We ran DD-PBE0 on N on O's site in amorphous In-Zn oxide (In:Zn = 1:1) (at an O site originally bonded to In at 2.10 Å, In at 2.14 Å, In at 2.17 Å, In at 2.18 Å) (remark: a learned potential made the glass; not checked against measurements, and a related check on crystals missed; one site in one model) and found that its energy of reaction of ½N2 with the oxygen vacancy of charge 0 to give a filled site of charge -1 (Fermi level at the bottom of the conduction band, negative if energetically favourable) is 0.46 eV and its energy of reaction of ½N2 with the oxygen vacancy of charge +2 to give a filled site of charge -1 (Fermi level at the bottom of the conduction band, negative if energetically favourable) is 0.55 eV.

When Zr-doped SrTiO3 perovskite (1 Zr replacing Ti per 4 f.u.) (pseudomorphic (001) film on SrMoO3, P1 structure, pseudocubic setting a ≤ b, monodomain, 0 K, strain held fixed) is calculated with GGA-PBEsol (remark: the same calculation in r2SCAN+rVV10 missed its lab check; for one orientation of the dopants; the cell is polar, so this may be a frozen ferroelectric's response; r2SCAN+rVV10 missed a lab check of how strain shifts anatase's soft mode; omits the quantum motion that keeps real SrTiO3 non-polar), the out-of-plane induced polarization at 1 MV/cm (softer sense) is 4.92 μC cm⁻² and the out-of-plane energy storage density at 1 MV/cm (softer polarity) is 2.57 J/cm³.

We ran optB88-vdW//rev-vdW-DF2 on the reaction Ru(CH3)* → Ru* + CH3* on Ru(0001) (remark: the same calculation in rev-vdW-DF2 missed its lab check) and found that its transition-state energy relative to the adsorbed reactant is 0.61 eV.

When the Si–O bond-breaking reaction between H2O and the organosilicate low-k model compound Si(CH3)(OH)2-OSiH3 in the aqueous phase (pure water, 3 explicit water molecules added, via the associative pathway) is calculated with r2SCAN-D4/SMD//B3LYP-D4 (remark: this method missed its lab check), the G_rel of the reactant complex (RC) at 25 °C, with the infinitely separated reactants set to zero is 5.3 kJ mol⁻¹, the ΔG of the adduct intermediate with respect to the separate reactants at 25 °C is 94.2 kJ mol⁻¹ and the Gibbs free energy change from the separated reactants to the product complex at 25 °C is 19.1 kJ mol⁻¹.

We ran PBE0-D3(BJ)//ωB97X-D3(BJ) on the gas-phase dissociative electron attachment e⁻ + InBr3(NCMe) → InBr2(NCMe) + Br⁻ (NCMe: acetonitrile) (remark: not checked against measurements) and found that its minimum energy thermochemically required for the reaction at 0 K is 0.12 eV.

When a C atom (bonded to 3 H and N; one of 2 alike) of gaseous ethyldimethylamine (NEtMe2) (isolated, in vacuum) is calculated with r2SCAN ΔSCF on r2SCAN+rVV10 geometries, the C 1s photoelectron peak position on a vacuum-referenced binding-energy scale calibrated with one experimental line is 291.16 eV, the C 1s core-level shift with respect to C bound to 4 H atoms in gaseous CH4 is 0.32 eV, the C 1s binding-energy shift excluding final-state relaxation, relative to C coordinated to 4 H in gaseous CH4 is 0.90 eV and the final-state relaxation contribution to the C 1s chemical shift from carbon bonded to 4 hydrogen atoms in the free CH4 molecule is -0.58 eV.

When a Zn atom (neighbours O at 1.94, 1.95, 1.95 and 2.22 Å; nearest metal In at 2.92 Å; 4.21 Å from the defect) at an O vacancy (charge +1; the missing O was bonded to 2 Ga and 2 Zn; nearest metals Ga at 1.6 Å, Zn at 1.9 Å, Zn at 2.4 Å, Ga at 2.4 Å and Zn at 3.5 Å) in amorphous-phase InGaZnO4 is calculated with HSE06 on r2SCAN geometries (remark: a learned potential made the glass; this form is never the stable one in HSE06), the N_s↑ − N_s↓ in the atom's PAW sphere is 0.002 electrons, the p-orbital spin population in the atom's PAW sphere is 0.003 electrons and the d spin density integrated over the atom's PAW sphere is 0.001 electrons.

When an O atom (bonded to 1 Al at 1.77 Å and 2 Hf at 2.12 to 2.16 Å; bonded to the added Al; 2.1 Å into the amorphous HfO2 from the electrode's outer plane) at Al on Ti's site (0.9 Å outside the electrode's outer plane) in a stack of amorphous HfO2 between TiN(001) electrodes with 5.2 more O per nm² is calculated with r2SCAN ΔSCF (remark: atoms' shifts narrowly missed their lab check; one small model of the interface; the stack has a lower, rebuilt form; includes a wider rearrangement of the stack; atoms move off their sites; the oxide's binding energies are probably too high), the binding energy of the oxygen 1s core level from the Fermi energy, calibrated using one experimental line is 530.07 eV.

When the reaction nPrCOOH → C4H7O2* + H* (by O-H scission; nPrCOOH = butanoic acid) on amorphous HfO2 film surface with an areal OH density of 6.7/nm² (1.19 nm² periodic slab, gas held at 10 Pa) is calculated with transition-state theory on ωB97M-V//r2SCAN+rVV10 (remark: r2SCAN+rVV10 missed its lab check on sticking probabilities; no saddle was found; one patch of a glass that a learned potential made; other bonds change too; the product can fall back, so it assumes a further step that takes 1 s), the log10(net TOF / s⁻¹) at 150 °C, without competing reactions is 4.3, the log10(net TOF / s⁻¹) at 250 °C, without competing reactions is 1.3, the log10(net TOF / s⁻¹) at 350 °C, without competing reactions is -1.2 and the log10(net TOF / s⁻¹) at 450 °C, without competing reactions is -3.0.

We ran r2SCAN+rVV10//rev-vdW-DF2 on Ta(CH3O)5 adsorbed on Al-terminated Al3Ta(110) precovered with 7.5 CH3 per nm² (1.86 nm² cell) (remark: the same calculation in rev-vdW-DF2 missed its lab check on clean surfaces; an adsorbed state may be short-lived; it binds differently on the clean surface) and found that its change in adsorbate binding energy from the clean surface (positive = weakened, negative = strengthened) is 3.13 eV.

When a substrate-free layer, 3.98 nm thick, parallel to the (0001) plane of molybdenum phosphide (MoP) (No. 187) (25 atomic layers, symmetric Mo termination) is calculated with PBEsol + non-self-consistent spin-orbit coupling on rescaled r2SCAN geometries, the density of states at the Fermi level is 0.478 states/(eV atom).

When a free-standing (010) film of 2 cation layers cut from polar orthorhombic (Pca21) Hf0.5Zr0.5O2 (polar axis c, Hf and Zr in alternate planes, bare) is calculated with r2SCAN+rVV10 (remark: not checked against measurements; the film left that phase as it relaxed, and what it became depends on the search), the average bond length in cation layer 1 from the surface (averaged over both surfaces) is 2.065 angstrom.

When the reaction Hf(NMe2)4 → C8H23HfN4* + H* (by C-H scission, on the surface's metal atoms; Hf(NMe2)4 = tetrakis(dimethylamido)hafnium) at a full inhibitor layer of pyridine (bound by pyridine → C5H4N* + ½ H2; 4.5 per nm²), less one molecule per cell, on TiN(100) (clean surface) (1.78 nm² supercell) is calculated with optB88-vdW//r2SCAN+rVV10 (remark: not checked against measurements; a higher saddle may lie on the way; its electronic state is in doubt), the transition-state energy relative to the adsorbed state is 2.39 eV.

We ran LAK on r2SCAN geometries on an O atom (neighbours Ga at 1.86 Å (which has 4 O), Ga at 1.89 Å (4 O), Zn at 1.96 Å (4 O); 3.16 Å from the defect) at an O vacancy (charge +2; the missing O was bonded to 2 Ga and 1 Zn; nearest metals Zn at 2.7 Å, Ga at 2.7 Å, Ga at 3.1 Å, Zn at 3.7 Å and Ga at 3.8 Å) in a-GaZnO (Ga:Zn = 1:1) (remark: such values missed their lab check; a learned potential made the glass; the sign means little, as η is near 1) and found that its electric quadrupole coupling constant C_Q of the O-17 nucleus is 5.92 MHz and its η (EFG) is 0.91.

We ran RPBE//r2SCAN+rVV10 on the removal of one surface atom as Co(g) on initially bare CoSi2(111), ending in a Si-Co-Si trilayer, after adsorbing 16.4 F per nm² (1.10 nm² surface cell) (remark: not checked against measurements; a rebuilt layer, which a real surface needn't reach; an upper bound; r2SCAN+rVV10's magnetism here may be an artefact) and found that its lowest removal energy found among the sites, with any ligands supplied by the surface is 4.16 eV.

When Hacac adsorbed on Al-terminated θ-CuAl2(001) (Hacac: acetylacetone (enol)) is calculated with rev-vdW-DF2 (remark: this method missed its lab check), the adsorption energy, with more negative values meaning stronger binding is -2.00 eV and the formation energy (gas-phase references: CH4, H2O, H2) is 3.29 eV.